compound; theory; remark; migration barrier of the In_Cu–V_Cu complex in the [001] direction [eV]; migration barrier of the In_Cu–V_Cu complex in the [1-30] direction [eV]; barrier to indium migration by an interstitial or interstitialcy mechanism along [001] [eV]; barrier to indium migration by an interstitial or interstitialcy mechanism along [1-30] [eV]
diffusion of In along the fcc Cu Σ5 (310)[001] symmetric tilt GB; PBEsol; the same calculation in r2SCAN missed its lab check; 1.53; 1.55; 1.36; 1.46